## gaseous Fe(CO)2(NO), name: dicarbonyl(nitrosyl)iron
ωB97M-V//ωB97X-D3(BJ) results
remark: spin-contaminated
Fe 3d character of the orbital vacated on vertical ionization: 59 %
C 2p character of the orbital vacated on vertical ionization: 20 %
O 2p character of the orbital vacated on vertical ionization: 13 %
r.m.s. radius of the orbital that loses an electron on vertical ionisation: 1.6 angstrom

## gaseous Fe(C4H6)(CO)2, name: (butadiene)dicarbonyliron
ωB97M-V//ωB97X-D3(BJ) results
remark: a ground state's spin is unsure
Fe 3d character of the orbital vacated on vertical ionization: 84 %
C 2p character of the orbital vacated on vertical ionization: 9 %
O 2p character of the orbital vacated on vertical ionization: 5 %
r.m.s. radius of the orbital that loses an electron on vertical ionisation: 1.2 angstrom

## gaseous FeI2(CO)3, name: tricarbonyldiiodoiron
ωB97M-V//ωB97X-D3(BJ) results
remark: a ground state's spin is unsure
Fe 3d character of the orbital vacated on vertical ionization: 70 %
I 5p character of the orbital vacated on vertical ionization: 27 %
r.m.s. radius of the orbital that loses an electron on vertical ionisation: 1.7 angstrom

## gaseous FeBr2(CO)4, name: dibromotetracarbonyliron
ωB97M-V//ωB97X-D3(BJ) results
Fe 3d character of the orbital vacated on vertical ionization: 72 %
Br 4p character of the orbital vacated on vertical ionization: 26 %
r.m.s. radius of the orbital that loses an electron on vertical ionisation: 1.6 angstrom

## gaseous FeBr(CO)4, name: bromotetracarbonyliron
ωB97M-V//ωB97X-D3(BJ) results
Fe 3d character of the orbital vacated on vertical ionization: 64 %
Br 4p character of the orbital vacated on vertical ionization: 11 %
C 2p character of the orbital vacated on vertical ionization: 9 %
C 2s character of the orbital vacated on vertical ionization: 8 %
O 2p character of the orbital vacated on vertical ionization: 4 %
r.m.s. radius of the orbital that loses an electron on vertical ionisation: 1.5 angstrom

## gaseous FeO, name: iron monoxide
ωB97M-V//ωB97X-D3(BJ) results
Fe 3d character of the orbital vacated on vertical ionization: 100 %
r.m.s. radius of the orbital that loses an electron on vertical ionisation: 0.8 angstrom

## gaseous Fe(CO)2(NO)2, name: dicarbonyldinitrosyliron
ωB97M-V//ωB97X-D3(BJ) results
remark: spin-contaminated
Fe 3d character of the orbital vacated on vertical ionization: 75 %
C 2s character of the orbital vacated on vertical ionization: 7 %
O 2p character of the orbital vacated on vertical ionization: 7 %
r.m.s. radius of the orbital that loses an electron on vertical ionisation: 1.2 angstrom